According to HISS, P on Si's site with added H near the interface of nitrided SiO2 on the polar faces of 4H-SiC (3.3 Å into the 4H-SiC from interface 1, the Si face, (0001), of 4H-SiC against nitrided SiO2) (remark: one site in one model; the passivant doesn't stay bonded at the defect; its depth differs with its charge; the same calculation in HSE06 missed its lab check) has a defect level (+2/+1) above EV of 4H-SiC of 1.16 eV.